Simulation summary

BaTiN2 (No. 129), keeping the BaHfN2 lattice / sX-LDA / calculated energy gap 1.61 eV
LuScV2O8 (No. 119) / PBEsol / incompressibility 152 GPa
CsBrCl2 (R-3m) / PBEsol / enthalpy of formation -1.21 eV atom⁻¹
Hf3S4Te2 (C2/m), -2% biaxial strain in the (100) plane / rVV10 / lattice parameter along the a axis 15.53 Å / unit-cell parameter b 3.664 Å / cell length c 8.727 Å / ρ 6.430 g/cm³ / ⟨d_NN⟩ 2.612 Å / smallest first-neighbour distance of hafnium 2.512 Å